[r²SCAN+DMFT at 600 K with a fixed double counting, paramagnetic, with an assumed rate for phonons] tetragonal Fe₄Ti₅V (space group P4/mmm) (remark: with mostly assumed scattering): DMFT resistivity in the paramagnetic state at 600 K = 55 uOhm cm, S(600 K) from paramagnetic DMFT = -4 μV K⁻¹
[r²SCAN+DMFT at 600 K with J = 0.3 eV and a fixed double counting, paramagnetic, with an assumed rate for phonons] cubic HMn₃Sn (space group Pm-3m), j: 0.3, double counting: fixed, bands: r2scan, kelvin: 600: DMFT resistivity in the paramagnetic state at 600 K = 89 uOhm cm